compound  symmetry  method  avg. on-site spring constant k of Rb [N/m]  avg. on-site spring constant k of Pb [N/m]  avg. on-site spring constant k of I [N/m]
Rb2Pb3I8  C2/m, no. 12  r²SCAN+rVV10  24  55  34